DFT results

According to r²SCAN on r²SCAN+rVV10 geometries, reacted (benzene)(1,3-cyclohexadiene)ruthenium (split into C6H8Ru (on O and Ru) and C6H6 (with no bond to the surface)) on Ru(0001) surface with a 1/4 ML p(2×2) oxygen adlayer in hcp hollow sites (coverage 0.99 per nm²) (remark: other products may be lower) has a work function with the adsorbate present of 3.88 eV.

According to r²SCAN on r²SCAN+rVV10 geometries, the adsorbed product of the step MoO2Cl2 → MoO2Cl* + Cl* on half-monolayer (2×1) phase of O in triply coordinated sites on W(110) (coverage 0.88 per nm²) (remark: the product may have lower forms) has a work function with the adsorbate present of 5.56 eV.

At the r²SCAN on r²SCAN+rVV10 geometries level, reacted SiMe3(NHSiMe3) (split into C5H16NSi2 (on Pt) and CH3 (on Pt)) on bare Pt(111) (coverage 0.94 per nm²) (remark: other products may be lower) shows a work function with the adsorbate present of 4.29 eV.

According to r²SCAN on r²SCAN+rVV10 geometries, the adsorbed product of the step W(CO)6 → W(CO)5* + CO* on bare Cu(111) (coverage 1.14 per nm²) (remark: the product may have lower forms) has a work function with the adsorbate present of 5.29 eV.

According to r²SCAN on r²SCAN+rVV10 geometries, adsorbed atomic Br on Ir(111), with a quarter layer of O in fcc hollows (2×2) (coverage 0.98 per nm²) has a work function with the adsorbate present of 5.93 eV.

According to r²SCAN on r²SCAN+rVV10 geometries, reacted RuO4 (split into Ru (on Ti) and 4 × O (on Ti)) on bare TiN(111), ending in Ti (coverage 1.08 per nm²) (remark: other products may be lower) has a work function with the adsorbate present of 4.42 eV.